Calculated properties

Formula & Symmetry & System & observed & Method & Remark & Result \\
\hline
AgLi$_3$H$_8$N$_4$ & I-4 & +3% biaxial strain in the (001) plane, other dimensions held & - & DFT-PBEsol & - & harmonic mean of the directional hole effective masses 2.646 mₑ; strain-induced change in total energy 1.884 meV atom⁻¹; half-trace of the in-plane stress tensor (compression negative) 1.610 GPa \\
Ga$_5$AlP$_6$ & Cm & +1.5% shear strain between [001] and [010] & - & DFT-PBEsol & doubtful: the result may have an error that comes from the set-up or the analysis & harmonic mean of the directional hole effective masses 0.240 mₑ \\
Mg2Zn3O5 & I-4m2 & - & - & vdW-DF-cx & - & harmonic mean of the directional hole effective masses 0.973 mₑ \\
Rb4Au6S5 & P31m & - & - & DFT-PBEsol & doubtful & harmonic mean of the directional hole effective masses 2.777 mₑ \\
Sb2Te3 & Pnma & +2% biaxial strain in the (100) plane & unstrained Sb2Te3 (R-3m): hole mass = 0.34 m_e (300 K) & PBE+D3(BJ) & doubtful & harmonic mean of the directional hole effective masses 0.225 mₑ \\
SnCS4 & C2/m & - & - & DFT-PBEsol & - & harmonic mean of the directional hole effective masses 0.200 mₑ \\
Cu2GaAlO4 & P-3m1 & - & - & revPBE+D3(BJ) & doubtful & harmonic mean of the directional hole effective masses 1.781 mₑ \\
ordered Al$_{0.25}$In$_{0.75}$N & Cm & - & - & DFT-r2SCAN & - & harmonic mean of the directional hole effective masses 0.293 mₑ \\
CsCl-type TlBr & Pm-3m & on the lattice of TlI & unstrained TlBr (cubic, Pm-3m): hole mass = 0.7 m_e (polaron) & MS2 & - & harmonic mean of the directional hole effective masses 0.534 mₑ \\
KBiHf$_2$O$_6$ & Amm2 & - & - & revPBE & - & harmonic mean of the directional hole effective masses 1.866 mₑ \\
ordered Sc$_{0.25}$Ga$_{0.5}$Al$_{0.25}$N & P3m1 & +2.4% biaxial strain in the (0001) plane & - & DFT-r2SCAN & - & harmonic mean of the directional hole effective masses 1.990 mₑ \\
Ba$_2$ScNbO$_6$ & Pmm2 & +2.4% biaxial strain in the (010) plane & - & DFT-PBEsol & doubtful & harmonic mean of the directional hole effective masses 1.641 mₑ \\